First-principles data

## ordered GeS₀.₂Se₀.₄Te₀.₄ [R3m]
HSE06 results
theoretical band gap: 0.66 eV

## Sb2S2Te [R3m]
HSE06 results
theoretical band gap: 1.05 eV

## GdAgTe₂ [P-42₁m]
HSE06 results
theoretical band gap: 1.57 eV

## BiSb₃STe₅ [R3m]
MS2 results
theoretical band gap: 0.38 eV

## 8H-ZnS [P6₃mc], ε_biax = +0.8% in the (11-20) plane
PBEsol results
theoretical band gap: 2.01 eV
experiment: unstrained ZnS (8H, P63mc): band gap = 3.83 eV

## NaAgCdGeO4 [I-4], on the lattice of NaAgCdPbO4
GW (G₀W₀@r2SCAN) results
theoretical band gap: 2.00 eV

## MoZn₃ [Pmm2], at the lattice parameters of MoPd₃
PBEsol+DMFT results
theoretical band gap: 0.00 eV

## Ba3SrAsBiO [Imm2]
HSE06 results
theoretical band gap: 1.03 eV

## GaAl₃N₃P [Cm]
r2SCAN results
remark: doubtful: the gap is so narrow that the bands may be crossed or inverted
theoretical band gap: 0.09 eV

## Cs2SiS3 [C2/m]
SCAN0 results
theoretical band gap: 5.00 eV

## SrCaZrPbO₆ [R3], uniaxially strained by -0.8% along [1-100]
evGW0@PBEsol results
theoretical band gap: 3.88 eV

## SiO2 [C2], +1.5% uniaxial strain along [100], other dimensions held
HSE06 results
theoretical band gap: 7.46 eV
experiment: unstrained SiO2 (amorphous, fused silica): band gap = 9.0 eV (298 K)